orthorhombic titanium trialuminide (TiAl₃) (space group No. 47) | SCAN (remark: doubtful) | average Fermi velocity: 4.206 10⁵ m/s
Tl3H2F (space group I4/mmm), on the lattice of K3H2F | GGA-PBEsol | mean density of states in a window of roughly ±0.2 eV centred on EF: 0.118 states/eV per atom